formula; symmetry; case; theory; remark; result
Ta5CN4; R-3m; at 6 GPa; SOGGA11; -; density of states N(E) averaged over approximately EF ± 0.2 eV 0.350 states/eV per atom
orthorhombic GeHf2Si2W; No. 65; -; r2SCAN; -; density of states N(E) averaged over approximately EF ± 0.2 eV 0.526 states/eV per atom
tetragonal CoCuSe2; No. 115; using the MnCoSe2 cell parameters; r²SCAN+SOC; -; "density of states N(E) averaged over approximately EF ± 0.2 eV 0.883 states/eV per atom; largest local spin magnetic moment μ_spin 2.188 Bohr magnetons; max. abs. orbital moment on a single atom 0.160 Bohr magnetons"
tetragonal HfNNb2; No. 129; -; r2SCAN; doubtful: the average over energy may be far from the value at the Fermi level itself, and can even change the other way; density of states N(E) averaged over approximately EF ± 0.2 eV 0.768 states/eV per atom
orthorhombic P2TeZr2; No. 71; -; r2SCAN; -; density of states N(E) averaged over approximately EF ± 0.2 eV 0.081 states/eV per atom
AlCo2Cu4; P1; -; PBEsol; -; "density of states N(E) averaged over approximately EF ± 0.2 eV 0.759 states/eV per atom; spin polarization ratio near the Fermi energy -45.66 %; largest local spin magnetic moment μ_spin 1.184 Bohr magnetons"
tetragonal Au4Zr; No. 87; -; r²SCAN+SOC; -; density of states N(E) averaged over approximately EF ± 0.2 eV 0.354 states/eV per atom
hexagonal B2PuRu3; No. 191; -; AM05; -; "density of states N(E) averaged over approximately EF ± 0.2 eV 1.384 states/eV per atom; spin polarization ratio near the Fermi energy 62.94 %; largest local spin magnetic moment μ_spin 4.716 Bohr magnetons"
hexagonal Mo2NbSe4Te2; No. 187; -0.8% uniaxial strain parallel to [11-20]; TM; -; "density of states N(E) averaged over approximately EF ± 0.2 eV 0.384 states/eV per atom; spin polarization ratio near the Fermi energy -5.28 %; largest local spin magnetic moment μ_spin 0.277 Bohr magnetons"
hexagonal GePdU; No. 189; -; BEEF-vdW; -; "density of states N(E) averaged over approximately EF ± 0.2 eV 1.579 states/eV per atom; spin polarization ratio near the Fermi energy 71.76 %; largest local spin magnetic moment μ_spin 2.445 Bohr magnetons"
tetragonal FePt2Rh; No. 119; -; vdW-DF-cx; -; "density of states N(E) averaged over approximately EF ± 0.2 eV 1.238 states/eV per atom; mean Fermi velocity ⟨vF⟩ 2.681 10⁵ m/s; spin polarization ratio near the Fermi energy 4.41 %; largest local spin magnetic moment μ_spin 2.962 Bohr magnetons"
rhombohedral AgIn; No. 166; -; PBEsol+D3(BJ); -; "density of states N(E) averaged over approximately EF ± 0.2 eV 0.371 states/eV per atom; mean Fermi velocity ⟨vF⟩ 11.47 10⁵ m/s"
orthorhombic ordered Sn0.25Ge0.75S; No. 47; -; mBEEF; -; density of states N(E) averaged over approximately EF ± 0.2 eV 0.027 states/eV per atom
trigonal Hf3S2Se2Te2; No. 156; +1.8% [1-100]/[0001] shear strain; r²SCAN+D3(BJ); -; "density of states N(E) averaged over approximately EF ± 0.2 eV 0.160 states/eV per atom; energy relative to the unstrained structure 0.253 meV/atom; τ_shear 0.168 GPa"
D019 Co3Mo; -; -3% uniaxial strain parallel to [1-100]; r2SCAN; -; "density of states N(E) averaged over approximately EF ± 0.2 eV 0.668 states/eV per atom; spin polarization ratio near the Fermi energy 21.29 %; largest local spin magnetic moment μ_spin 0.809 Bohr magnetons"
tetragonal ordered Ta0.625Nb0.375; No. 123; under biaxial strain of +1.5% in the (001) plane, other dimensions fixed; WC; -; density of states N(E) averaged over approximately EF ± 0.2 eV 1.529 states/eV per atom
Hf4MoWPb2; P4/mmm; +3% biaxial strain in the (100) plane, other dimensions held; rMS-RPBEl; -; density of states N(E) averaged over approximately EF ± 0.2 eV 0.536 states/eV per atom
tetragonal As2CeRu2; No. 139; -; LDA; -; "density of states N(E) averaged over approximately EF ± 0.2 eV 1.340 states/eV per atom; spin polarization ratio near the Fermi energy 24.10 %; largest local spin magnetic moment μ_spin 0.229 Bohr magnetons"
Nb8Fe; Fmmm; -; r²SCAN+rVV10; -; density of states N(E) averaged over approximately EF ± 0.2 eV 0.968 states/eV per atom
3R-tantalum disulphide; No. 160; biaxial ε∥ = +0.5%, (0001) plane; BEEF-vdW; -; "density of states N(E) averaged over approximately EF ± 0.2 eV 0.822 states/eV per atom; mean Fermi velocity ⟨vF⟩ 2.421 10⁵ m/s; energy relative to the unstrained structure 0.730 meV/atom; half-trace of the in-plane stress tensor (compression negative) 1.170 GPa"
V3Ru2; P4/mmm; +1% biaxial strain in the (110) plane; WC; -; density of states N(E) averaged over approximately EF ± 0.2 eV 1.189 states/eV per atom
triclinic Ag7Al; No. 2; -; r²SCAN+SOC; -; density of states N(E) averaged over approximately EF ± 0.2 eV 0.262 states/eV per atom
tetragonal LaRuSi2V; No. 119; -; AM05; -; "density of states N(E) averaged over approximately EF ± 0.2 eV 0.831 states/eV per atom; spin polarization ratio near the Fermi energy 64.56 %; largest local spin magnetic moment μ_spin 0.601 Bohr magnetons"
RuO2; P42/mnm; -; rev-vdW-DF2; -; density of states N(E) averaged over approximately EF ± 0.2 eV 0.585 states/eV per atom